First-principles data

| compound | symmetry | case | method | remark | result |
|---|---|---|---|---|---|
| V_O in a-In-Ga-Zn-O (In:Ga:Zn = 1:3:6) | - | 154-atom sample no. 6, Fermi level at the conduction band minimum, against ½O2 | HSE06 | a learned potential made the glass; not checked against measurements; corrected for the glass's own relaxation | lowest formation energy plus long-range migration barrier (charge +2) 3.70 eV |
| dissociative electron attachment to gas-phase VO2Br yielding O⁻ and VOBr | - | - | ωB97M-V//ωB97X-D3(BJ) | not checked against measurements; unsure, as CCSD(T) disagrees | thermochemical threshold energy at 0 K 3.44 eV |
| InGaZnO4 (amorphous, low density, 5.53 g/cm³) | - | H atom (neighbours Zn at 1.70 Å (which has 3 O), In at 1.92 Å (5 O); nearest O at 2.62 and 2.91 Å) at an O vacancy holding two H (charge 0; as two H on metals; the missing O was bonded to 2 In and 1 Zn; nearest metals In at 2.0 Å, Zn at 2.1 Å, In at 2.1 Å, Zn at 3.6 Å and Zn at 3.6 Å) | HSE06 on r2SCAN geometries | such values missed their lab check, which had only other elements; a learned potential made the glass | quadrupole coupling C_Q of ²H 0.071 MHz; field-gradient asymmetry η 0.06 |
| rutile-phase TiO2 | - | (101) film clamped to the lattice of SnO2, space group Pc, the ideal rutile cell's axes | r2SCAN+rVV10 | this method missed its lab check; the cell is polar, so this may be a frozen ferroelectric's response; r2SCAN+rVV10 missed a lab check of how strain shifts anatase's soft mode; undoped rutile TiO2 comes out much too soft | soft-mode frequency along a 134 cm-1; soft-mode frequency along b 214 cm-1; soft-mode frequency along c 134 cm-1; soft-mode share of the ionic permittivity along a 0.72; soft-mode share of the ionic permittivity along b 0.92; soft-mode share of the ionic permittivity along c 0.80 |
| Cd-doped InAs (F-43m, 6.25% of In sites substituted, 1.1×10²¹ cm⁻³) | - | periodic array of neutral dopants, at the undoped r2SCAN+rVV10 lattice, no spin-orbit coupling | LAK on r2SCAN geometries | not checked against measurements | dopant scattering potential for holes (rms matrix element times cell volume, between states 0.73 Å⁻¹ apart and 0.26 eV from the band edge) 72 eV Å³ |
| amorphous SiOCN network in which 11% of the atoms are hydrogen (simulation cell Si40O40N18C10H14) | - | reaction Si-O + H2O → Si-OH + H-O of one molecule with one Si-O bond, at one 1.67 Å bond picked for a low product, with the attacked Si bonded to 3 O and 1 C, and the leaving O to 2 Si at an angle of 172° to the bond | transition-state theory on r2SCAN+rVV10 | not checked against measurements; the glass is a bond-switching model; may be several orders of magnitude too high; no tunnelling or back reaction | log10 of the rate constant in s⁻¹ (once the molecule is beside the bond, 25 °C) -14.7; log10 of the rate per bond in s⁻¹ (in equilibrium with the gas at 1 bar, 25 °C) -14.7 |
| wurtzite GaN | No. 186 | nearest-neighbor N_i–Al_Ga pair, charge +2, spin 1/2, about C1 symmetry, nucleus: Ga with 4 N at 1.94 to 1.96 Å, 3.95 Å from the atom with the most spin | DD-PBE0 on HSE06 geometries | - | quadrupole coupling eQVzz/h of ⁶⁹Ga 6.21 MHz; net spin on the atom (in its Voronoi cell) 0.000 electrons |
| amorphous 10:1:1 indium-gallium-zinc oxide | - | In atom (bonded to 6 O; 3.42 Å from the defect) at an O vacancy holding two H (charge 0; as two H on metals; the missing O was bonded to 4 In; nearest metals In at 2.1 Å, In at 2.2 Å, In at 2.3 Å, In at 2.3 Å and In at 3.4 Å) | LAK on r2SCAN geometries | such values missed their lab check, which had only other elements; a learned potential made the glass | quadrupole coupling C_Q of ¹¹⁵In 120 MHz |